First-principles data

rhombohedral InGa₂P₃ in No. 146 (at p = 3 GPa) was studied in PBE, where its mean electron mass equals 0.12 m_e. tetragonal rubidium tetrafluoromanganate(II) in No. 139 was studied in LDA, where its mean electron mass equals 0.46 m_e. tetragonal Sc₃GaAlN₅ in No. 107 (+1.5% equibiaxial strain in (001)) was studied in PBEsol (remark: doubtful: the gap is so narrow that the bands may be inverted), where its mean electron mass equals 0.23 m_e. Within RPBE+D3, hexagonal ordered AlSe₀.₂₅S₀.₇₅ in No. 187 is found to have a mean electron mass of 0.55 m_e. monoclinic ordered WSe₁.₂₅Te₀.₇₅ in No. 8 (+2.4% biaxial strain in (100), no Poisson relaxation) was studied in rev-vdW-DF2, where its mean electron mass equals 0.62 m_e. orthorhombic Pb₂LaNbO₆ in No. 25 was studied in r2SCAN, where its mean electron mass equals 0.41 m_e. Within PBEsol, cubic Na₂AgInF₆ in No. 225 is found to have a mean electron mass of 0.49 m_e. Li2YBiS4 in C2/m was studied in PBEsol, where its mean electron mass equals 0.38 m_e. Within revPBE, monoclinic Pb₃ZrTi₂O₉ in No. 6 (+0.75% equibiaxial strain in (001)) (remark: doubtful) is found to have a mean electron mass of 0.99 m_e. Within r2SCAN, orthorhombic BaSnTi₂O₆ in No. 38 is found to have a mean electron mass of 0.90 m_e. cristobalite-type boron phosphate in No. 82 (-0.8% equibiaxial strain in (001)) was studied in PBEsol, where its mean electron mass equals 0.57 m_e. Within rev-vdW-DF2, hexagonal boron nitride (+3% strain along [0001], no Poisson relaxation) is found to have a mean electron mass of 0.57 m_e. Within LDA, tetragonal InSc₂AlN₄ in No. 115 (-0.75% equibiaxial strain in (001)) is found to have a mean electron mass of 0.35 m_e. trigonal Ge₂In₂O₅ in No. 164 was studied in LDA (remark: doubtful: the gap is so narrow that the bands may be inverted), where its mean electron mass equals 0.15 m_e. monoclinic In₂GaAlP₄ in No. 8 (keeping the In₂GaAlAs₄ lattice) was studied in r2SCAN, where its mean electron mass equals 0.09 m_e. Within PBE, tetragonal zirconium germanate in No. 115 is found to have a mean electron mass of 0.26 m_e. Within r2SCAN, cubic barium titanate in No. 221 (+0.5% uniaxial strain parallel to [110]) is found to have a mean electron mass of 0.64 m_e. In experiments on unstrained BaTiO3 (P4mm), the electron mass is 6.5 m_e. Within r2SCAN, spinel tin nitride (at p = 9 GPa) is found to have a mean electron mass of 0.14 m_e. Within LDA, Ge3N4 in P31c (+4.5% biaxial strain in the (0001) plane) is found to have a mean electron mass of 0.22 m_e. A sheet of InGaSSe was studied in PBE, where its mean electron mass equals 0.20 m_e. Within r2SCAN, rhombohedral Sn₂BiTaO₆ in No. 148 is found to have a mean electron mass of 0.98 m_e. trigonal MgCd₂ZnO₄ in No. 156 (-1% equibiaxial strain in (112̄0)) was studied in PBE, where its mean electron mass equals 0.12 m_e. Within r2SCAN, orthorhombic ordered CdSe₀.₂₅Te₀.₇₅ in No. 25 (-1.5% equibiaxial strain in (100)) is found to have a mean electron mass of 0.09 m_e. Within LDA, K2CaC2O6 in R-3m is found to have a mean electron mass of 1.07 m_e.